According to r2SCAN, Sn_In in indium nitride (in the q = +1 charge state) has an on-site IFC of Sn (softest axis) of 20.0 eV/Å², an on-site force constant of Sn along the intermediate principal axis of 20.9 eV/Å² and a Sn self-force constant along the stiffest principal axis of 20.9 eV/Å².

According to PBEsol, Sn_Zr in monoclinic zirconia in P2₁/c (uncharged) has an on-site IFC of Sn (softest axis) of 18.2 eV/Å², an on-site force constant of Sn along the intermediate principal axis of 21.9 eV/Å² and a Sn self-force constant along the stiffest principal axis of 23.0 eV/Å².

At the PBEsol level, Sn_Al in α-alumina in R3̄c (in the q = -1 charge state) shows an on-site IFC of Sn (softest axis) of 10.5 eV/Å², an on-site force constant of Sn along the intermediate principal axis of 19.9 eV/Å² and a Sn self-force constant along the stiffest principal axis of 19.9 eV/Å².

According to r2SCAN, Sn_Si in silicon (uncharged) has a diagonal element of the isotropic on-site force-constant matrix of Sn of 12.8 eV/Å².

According to PBEsol, Sn_Al in aluminum nitride (in the q = +1 charge state) has an on-site IFC of Sn (softest axis) of 23.9 eV/Å², an on-site force constant of Sn along the intermediate principal axis of 27.0 eV/Å² and a Sn self-force constant along the stiffest principal axis of 27.0 eV/Å².